First-principles data

[r2SCAN+rVV10] MgHgSe2 [Pna21]: E_form = -0.83 eV atom⁻¹